Calculations on α-NaFeO2-type SrHfN2 (#166) (non-spin-polarized) with DFT (r2SCAN) yield a heat of formation of -1.6 eV/atom.
With DFT (r2SCAN), we obtain for the LiCaIr4Ge4 (001) surface (#123) a γ_surf of 0.5 J/m2.
Calculations on Sc2CdN (P63/mmc) with DFT (r2SCAN) yield a D_calc of 5.28 g/cm³, an E_coh per atom of 4.64 eV/atom and a DOS at EF of 0.858 per eV per atom.
With r²SCAN+rVV10, averaged at 300 K, we obtain for eulytine (bismuth orthosilicate) a direction-averaged hole mass of 1.80 m₀.
With DFT (r2SCAN), we obtain for Ca3PtZn2 (#62) a D_calc of 4.77 g/cm³, an energy relative to the most stable decomposition products of 30 meV atom⁻¹, an E_coh per atom of 3.02 eV/atom and a DOS at EF of 0.63 per eV per atom.
Calculations on cubic cadmium selenide (#216) with r²SCAN+rVV10 yield a crystal elongation from the Wulff construction of 1, a particle flatness (Wulff model) of 1, a mean surface energy of the equilibrium morphology of 0.482 J/m2, an E_form (5 nm NP) of -0.615 eV/atom and a sphericity of the equilibrium crystal shape of 0.92.
Calculations on the inverse perovskite Ca3TlN (211) surface with r²SCAN+rVV10 yield a γ_surf of 1.0 J/m2.
With DFT (r2SCAN), we obtain for Pb3TiO5 (#59) a D_calc of 8.26 g/cm³, an energy relative to the most stable decomposition products of 10 meV atom⁻¹ and an E_coh per atom of 5.00 eV/atom.